Calculated properties

With PBEsol, we obtain for SnTaPt2Se8 (space group P2/m) (remark: doubtful: it includes the strain energy of another functional's geometry) an E_form of -0.40 eV atom⁻¹.
With WC, we obtain for MgMnF6 (space group P312) a cell volume per atom of 11.2 Å3/atom.